Computed values

formula; symmetry; case; functional; remark; result
the gas-phase dissociative ionization e⁻ + TiCp2Me → TiCp2⁺ + CH3 + 2 e⁻; -; -; ωB97M-V//ωB97X-D3(BJ); not checked against measurements; 0 K thermochemical limit for the reaction 7.92 eV
HF-promoted aqueous-phase hydrolysis of the Si-O linkage in the SiF3-OSiH3 cluster representing SiO2; -; associative attack at 1 molar etchant, with 3 more water molecules included explicitly; B3LYP-D4/C-PCM; this method missed its lab check; free energy difference at 25 °C between the two points that fix the ωB97M-V barrier (upper minus lower) 46.2 kJ/mol
a C dangling bond (backed by three Si) near the interface of SiO2 on 4H-SiC(11-20); -; 0.9 Å into the 4H-SiC from interface 1; DFT-HSE06; "one site in one model; this method missed its lab check"; isotropic C-13 hyperfine parameter of the atom with the largest spin population, charge 0 101.0 MHz
HCl/monolayer MoSe2, freestanding; -; non-dissociative adsorption, θ = 0.66 nm⁻²; RPBE-D3//r2SCAN+rVV10; not checked against measurements; adsorption energy, defined as E(adsorbate/surface) − E(surface) − E(free adsorbate) -0.19 eV
O vacancy next to 2 substitutional N on 2 neighboring O sites, near the interface of amorphous Al2O3 on amorphous In3GaZn2O8; -; 0.4 Å into the a-In3GaZn2O8 from interface 1; DFT-HSE06; one site in one model; "total spin moment in charge state +1 1 μ_B; maximum Hirshfeld spin moment on a single atom (N), charge state +1 0.80 μ_B"
t-HfO2:Sr (P42/nmc) with 3.12% Sr on the cation sublattice and 1.56% charge-compensating V_O on the O sublattice; -; film constrained in plane to the (111) net of the polar phase, biaxially strained by +2%, own lowest-energy orientation, alloy modeled by one Hf31SrO63 SQS; r2SCAN+rVV10; "not checked against measurements; the tetragonal cell is distorted, and is tetragonal only on average"; ε∞ (mean) 4.65
reaction Ru(chd)(CO)3* + O* → Ru(chd)(CO)2* + CO2* on Ru(0001) precovered with 7.5 O per nm²; -; 1.59 nm² cell, chd: 1,3-cyclohexadiene; harmonic transition-state theory on rev-vdW-DF2; "this method missed its lab check on clean surfaces' barriers; the barrier may be too low, as DFT didn't follow the whole path; DFT didn't follow the whole path; may be too fast, as any rise to the separated fragments isn't counted"; "log10 of the forward rate constant in s⁻¹ at 200 °C, per site at unit coverages -8.7; log10 of the forward rate constant in s⁻¹ at 300 °C, per site at unit coverages -4.9; log10 of the forward rate constant in s⁻¹ at 400 °C, per site at unit coverages -2.1"
surface reaction BN_ads → B_ads + N_ads on the Si termination of PtSi(011) (cell parameters b < a < c); -; -; harmonic transition-state theory on RPBE//rev-vdW-DF2; "the surface itself rearranges; the barrier may be far too high, as the path may not begin at the reactant's lowest pose"; "log10 kf(200 °C) in s⁻¹ -15.8; log10 kf(300 °C) in s⁻¹ -10.8; log10 kf(400 °C) in s⁻¹ -7.3"
ZnO (P63mc) with Ca on 6.25% of the Zn sites (2.6×10²¹ cm⁻³); -; periodic array of neutral dopants, at the undoped r2SCAN lattice, no spin-orbit coupling; HSE06 on r2SCAN geometries; this method missed its lab check; calculated doping-induced band gap change between the host-like band edges 0.165 eV
isolated neutral Li–Zn atom pair; -; pair potential normalized to the Coulomb repulsion of the bare nuclei, lowest electronic state obtained; scalar-relativistic r2SCAN; not checked against measurements; "screening function φ(0.07 Å) 0.594; screening function φ(0.1 Å) 0.497; screening function φ(0.125 Å) 0.434; screening function φ(0.15 Å) 0.380; screening function φ(0.2 Å) 0.291; screening function φ(0.25 Å) 0.223"
the gas-phase dissociative electron attachment e⁻ + Rh(hfac)(CO)2 → Rh(CO)2⁻ + hfac; -; hfac: hexafluoroacetylacetonato; B2GP-PLYP-D3(BJ)//ωB97X-D3(BJ); not checked against measurements; 0 K thermochemical limit for the reaction 2.10 eV
hexagonal Pd2Si; P-62m; N interstitial migration; r2SCAN+rVV10 on rescaled r2SCAN geometries; not checked against measurements; "Em (3D diffusion, without ZPE) 1.79 eV; 3D diffusion barrier with r2SCAN zero-point correction 1.80 eV"
LaPd2As2; I4/mmm; r2SCAN structure; r2SCAN with spin–orbit coupling + Boltzmann transport with a constant relaxation time; the same calculation in r2SCAN missed its lab check on Hall coefficients for a constant mean free path; "initial slope dρ_H/dB of the ordinary Hall resistivity for B ∥ a at 295 K (negative if electron-like) 1.90 ×10⁻¹⁰ m³/C; low-field ordinary Hall coeff. (295 K, B ∥ c, n-type negative) 0.680 ×10⁻¹⁰ m³/C; ordinary ⟨RH⟩ (295 K, B → 0, orientation average) 1.49 ×10⁻¹⁰ m³/C"
amorphous In-Ga-Zn oxide (In:Ga:Zn = 3:2:1); -; Ga atom (bonded to 4 O at 1.82 to 2.01 Å), defect-free, quenched sample 1; r2SCAN with semicore states; "such values missed their lab check; a learned potential made the glass; the sign means little, as η is near 1"; NQCC C_Q for Ga-71 -24.9 MHz
α-quartz SiO2; -; complex formed by C incorporated on the O sublattice and N incorporated on the O sublattice (C_O–N_O), charge 0, spin 1/2, about C1 symmetry, nucleus: Si with 4 O at 1.61 Å, 4.4 Å from the atom with the most spin; DFT-HSE06; -; "spin-up minus spin-down electron count in the atom's Voronoi cell 0.002 electrons; net s-electron spin within the atom's projector augmented-wave sphere 0.001 electrons; integrated p spin density inside the atomic PAW sphere 0.001 electrons"
amorphous InGaZnO_x (In/Ga/Zn molar ratio 2/1/2); -; "In atom (with a share of the trapped electrons; neighbours O at 2.08, 2.12, 2.25 and 2.31 Å; nearest metal In at 2.93 Å; 2.76 Å from the defect) at interstitial H (charge -1; as a hydroxyl; nearest metals Zn at 2.4 Å, Ga at 2.5 Å, Ga at 2.6 Å, In at 2.8 Å and Ga at 2.8 Å)"; LAK on r2SCAN geometries; "such values missed their lab check, which had only other elements; a learned potential made the glass; the structure isn't a minimum in HSE06; it may ionize in a larger cell; metals trap two of the electrons, and in HSE06 such forms are almost never as stable as charge +1; includes a lasting rearrangement of the glass; the sign means little, as η is near 1"; "¹¹⁵In quadrupole coupling C_Q (eQV_zz/h) 211 MHz; EFG tensor asymmetry 0.90"
reaction Rh(acac)3* → Rh(CH3C(O)CHC(CH2)O)(acac)2* + H* on Rh(111) precovered with 3.8 CO per nm²; -; 1.57 nm² cell, acac: acetylacetonate; harmonic transition-state theory on optB88-vdW//rev-vdW-DF2; "the same calculation in rev-vdW-DF2 missed its lab check on clean surfaces' barriers; the barrier may be too high, as the path starts above the reactants' lowest state; may be too fast, as any rise to the separated fragments isn't counted"; "log10 kf(200 °C) in s⁻¹ 9.4; log10 kf(300 °C) in s⁻¹ 10.1; log10 kf(400 °C) in s⁻¹ 10.7"
bare Cu(111) versus amorphous SiO2 with 4.1 OH per nm²; -; "initial uptake of HfCl4 after the inhibitor 1-octanethiol (100 Pa; a full layer wherever it stays), precursor at 10 Pa"; transition-state theory on optB88-vdW//r2SCAN+rVV10 (no better than guessing on published processes); "r2SCAN+rVV10 missed its lab check on sticking probabilities; first steps on ideal surfaces, not a film's selectivity; one patch of a glass that a learned potential made; the slab has a lower form; this approach missed its lab check on selectivity; uptake on Cu(111) is rough"; "orders of magnitude by which uptake on Cu(111) is faster than on SiO2 at 150 °C -44.1; orders of magnitude by which uptake on Cu(111) is faster than on SiO2 at 250 °C -36.4"
CH2CHCHC adsorbed on the Si-terminated TiSi(210) surface (b < c < a); -; -; optB88-vdW//rev-vdW-DF2; the same calculation in rev-vdW-DF2 missed its lab check; formation energy w.r.t. CH4(g) + H2(g) 4.05 eV
cubic InP; F-43m; Fe substituting for In at the (110) antiphase boundary, laterally displaced from the ideal structure, net charge 0 e (e > 0); DFT-r2SCAN; "an electronic state is unsure; a structure wasn't relaxed in its final electronic state"; "magnetic moment of the iron atom on the lattice site closest to the fault 3.09 μ_B; magnetic moment of Fe far from the fault 3.66 μ_B"
the gas-phase dissociation WCp(CO)(NO) → WCp(NO) + CO; -; -; r2SCAN-D4//ωB97X-D3(BJ); "not checked against measurements; the double hybrid and the other functionals disagree; a ground state's spin is unsure"; BDE at 0 K 2.69 eV
Ge-Ge bond cleavage in Ge(GeH3)F2-GeH3 (a cluster model of germanium) by HF2⁻ in aqueous solution; -; 3 additional explicit water molecules, 1 M etchant, associative pathway, not the lowest path found; ωB97M-V/SMD//B3LYP-D4; "this method missed its lab check; rough, as a constrained structure stands in for a saddle; ωB97M-V's barriers for Ge and SiGe are far above those from measured etch rates"; ΔG‡ at 25 °C (maximum rise in G from the reactants or any prior minimum) 132.4 kJ/mol
monolayer MoSe2 on monolayer WSe2 at 0° twist with AbA CaC stacking; -; stacking order: bottom → top, anions: uppercase, lattices: strained to match, doping: symmetric dual gate, carrier temperature: 300 K, geometry: fixed; rev-vdW-DF2 with spin-orbit coupling; "not checked against measurements; rough if the carriers fill a light pocket"; "EF − E_VBM at a hole doping of 3×10¹³ cm⁻² -105 meV; EF − E_VBM at a hole doping of 1×10¹³ cm⁻² -51 meV; EF − E_VBM at a hole doping of 0.3×10¹³ cm⁻² -1 meV; Fermi-level offset EF − Ec at an n-type sheet carrier concentration of 0.3×10¹³ cm⁻² -54 meV; Fermi-level offset EF − Ec at an n-type sheet carrier concentration of 1×10¹³ cm⁻² -19 meV; Fermi-level offset EF − Ec at an n-type sheet carrier concentration of 3×10¹³ cm⁻² 20 meV"
(2×2)-O_fcc/Ir(111) at θ_O = 0.25; -; "Cl atom (bonded to B, and to Ir of the surface; one of 2 alike) of intact adsorbed BCl3, adsorbate coverage of 0.98 per nm²"; PBEsol ΔSCF on r2SCAN+rVV10 geometries; "not checked against measurements; partly dissociated, with a bond stretched by over 18%; a bond of the surface opens"; ΔBE(Cl 2p3/2) vs. Cl bonded to B in BCl3(g) (adsorbate-free surface work function Φ added) -2.93 eV
gas-phase dissociation MoCpH2⁻ → MoCpH + H⁻; -; -; ωB97M-V//ωB97X-D3(BJ); "not checked against measurements; a ground state's spin is unsure"; ΔE_diss(0 K) 3.16 eV
hydroxylated β-Ga2O3(010), with 5.8 terminal OH and 5.8 bridging OH per nm², after replacing 11.6 OH per nm² by F; -; reaction OH(surface) + HF(g) → F(surface) + H2O(g), 1.37 nm² cell; rev-vdW-DF2//r2SCAN+rVV10; "not checked against measurements; a rebuilt layer, which a real surface needn't reach"; "average ΔE of reaction over the coverage range from zero to the present coverage -0.07 eV; interval-averaged reaction energy (coverage from 8.7/nm² to the current coverage) 0.28 eV"
H2F3⁻-mediated Si–O bond scission in aqueous Si(CH3)3-OSi(OH)3 (a molecular model of a silylated oxide or low-dielectric-constant film); -; 3 additional explicit water molecules, 1 M etchant, associative pathway, not the lowest path found; PBE0-D3(BJ)/SMD//B3LYP-D4; this method missed its lab check; ΔG‡ at 25 °C (maximum rise in G from the reactants or any prior minimum) 93.8 kJ/mol
reduced-density amorphous InGaZnO4 (ρ = 5.24 g cm⁻³); -; Ga atom (bonded to 4 O at 1.81 to 1.88 Å), no defects, quench #5; r2SCAN with semicore states; "such values missed their lab check; a learned potential made the glass"; NQCC C_Q for Ga-71 -13.4 MHz
amorphous InGaZnO_x (In/Ga/Zn molar ratio 1/1/2); -; "O atom (bonded to 1 Ga and 2 Zn; 2.52 Å from the defect) at interstitial H (charge -1; as H on metal; nearest metals Zn at 1.7 Å, Ga at 1.7 Å, Zn at 2.9 Å, Zn at 3.0 Å and In at 3.3 Å)"; LAK on r2SCAN geometries; "such values missed their lab check; a learned potential made the glass; usually not the lowest form at this charge; includes a lasting rearrangement of the glass"; C_Q(¹⁷O) -2.10 MHz
Na2Si2O5 in the amorphous state; -; reaction Na-O + H2O → Na-OH + H-O of one molecule with one Na-O bond, at one 2.2 Å bond picked for a low transition state and for a low product, with the attacked Na bonded to 3 O, and the leaving O to 1 Si and 2 Na at angles of 87° and 145° to the bond; PBE0-D3(BJ) on r2SCAN+rVV10 geometries; "not checked against measurements; a learned potential made the glass; other bonds change too; the search is unsure in glasses with a metal"; pre-reaction complex (PRC) formation energy from the free gas molecule and the empty glass host -1.22 eV
V_O at the 180° (100) DW in polar o-phase Hf0.5Zr0.5O2 (Pca2_1); -; with the tetragonal pattern reversed and the polar layers in register, cations ordered in planes that alternate along c, charge +2, defect at (0.25, 0.75, 0.25) of the non-polar parent's cell, 3-fold O site, one defect per 51 Å² of wall; HSE06 on r2SCAN+rVV10 geometries; "not checked against measurements; the wall slides freely from some places; the wall is held partway through a step, so it depends on the defects' spacing; uncorrected for its images' field, which can attract the wall"; E_bind (defect–wall, positive when attractive) 1.201 eV
elementary step MoO(C2H5)Cl2* + * → MoOCl2* + C2H5* on Mo(110); -; -; rev-vdW-DF2; "this method missed its lab check; the saddle is mainly another motion than the bond's breaking; further bonds break past the saddle"; reaction barrier measured from the adsorbed reactant 0.31 eV